Ga5InN6 (space group #156) | HSEsol | computed largest gap near EF: 1.809 eV | computed E_LUMO − E_HOMO: 1.809 eV
tetragonal BaTiO3 (space group P4mm) | HSE06 hybrid DFT | computed largest gap near EF: 3.335 eV | computed E_LUMO − E_HOMO: 3.335 eV; vs experiment: band gap = 3.3 eV (n-type)